Simulation summary

- H$_{3}$O⁺-promoted hydrolysis of the Si–N bond of the Si3N4 model cluster Si(NH$_{2}$)(OH)$_{2}$-NHSiH$_{3}$ in water, extra explicit waters: 3, etchant: 1 M, mechanism: associative: r2SCAN-D4/SMD//B3LYP-D4 (remark: this method missed its lab check; ωB97M-V's Si-N barriers are far below those from measured etch rates) largest free energy barrier at 25 °C measured from the reactants or any preceding minimum 20.6 kJ mol⁻¹, log10 of the per-bond transition state theory rate in s⁻¹ at 25 °C in 1 M etchant 9.2
- an O vacancy in a stack of amorphous SiO2 between Ru(0001) electrodes with 1.1 more O per nm², 6.4 Å from the electrode's outer plane at interface 2, in the amorphous SiO2, at a site bonded to 2 Si, 10.5×10¹³ per cm²: HSE (remark: one site in one model; run without spin; not checked against measurements) defect formation energy for electrons exchanged with the electrode Fermi level, with respect to O$_{2}$ molecules 5.55 eV, oxygen scavenging energy of this site, with the O ending as an interstitial in the electrode interior (negative = favorable) 6.71 eV, E(O moved to nearer interface) − E(O at this site) 2.68 eV